First-principles data

Br4I3SeV3 (P1) by r2SCAN+U+rVV10 -> magnetisation 0.22 T
C2GdTa (R-3m) by r²SCAN -> field gradient Vzz (Gd) -6.66 ×10²¹ V/m², field gradient's asymmetry (Gd) 0.00, quadrupole coupling size (Gd) 205 MHz, highest NQR line (Gd) 102 MHz, field gradient Vzz (Ta) -7.69 ×10²¹ V/m², field gradient's asymmetry (Ta) 0.00
orthorhombic yttrium orthoaluminate by r2SCAN shifted to the HSE06 gap -> refractive index at 589 nm (along a) 1.92, refractive index at 589 nm (along b) 1.90, refractive index at 589 nm (along c) 1.93; vs lab value: refractive index 1.97 (mean index), refractive index 1.95 (298 K, Ce-activated)
Ga6Pu (P4/nbm) by r²SCAN -> states at the Fermi level per eV per atom of its element (Pu 6d) 0.40, states at the Fermi level per eV per atom of its element (Pu 5f) 1.65, states at the Fermi level per eV per atom of its element (Ga 4s) 0.025, states at the Fermi level per eV per atom of its element (Ga 4p) 0.13
Al5PdSc6 (Cmmm) by r²SCAN -> electrons per atom (filled shells, Sc 3d) 1.9, band centre from the Fermi level (filled shells, Sc 3d) -1.97 eV, electrons per atom (filled shells, Pd 4d) 9.2, band centre from the Fermi level (filled shells, Pd 4d) -3.54 eV, electrons per atom (filled shells, Al 3p) 2.5, band centre from the Fermi level (filled shells, Al 3p) -2.65 eV
Au3Pd3Ti2 (R32) by r²SCAN -> wavelength (dip in reflectance) 580 nm, reflectance (dip in reflectance) 45 %
iodine monobromide (Cmcm) by r2SCAN+rVV10 -> quadrupole coupling size (Br) 359 MHz, highest NQR line (Br) 187 MHz
GaO2V (C2/m) by r2SCAN+U -> states at the Fermi level per eV per atom of its element (Ga 4s) 0.046, states at the Fermi level per eV per atom of its element (Ga 4p) 0.071, states at the Fermi level per eV per atom of its element (V 3d) 0.067, states at the Fermi level per eV per atom of its element (O 2p) 0.013